DFT results

hydrogen interstitial near the heterointerface of an amorphous HfO2 film on amorphous In2O3, 2.1 Å into the amorphous HfO2 from interface 1, bonded to 1 O at charge +1, bonded to 2 Hf + 1 In at charge -1
functional: HSE06
remark: one site in one model; shallow levels aren't counted
equilibrium charge state over the entire bandgap of amorphous In2O3: 1 e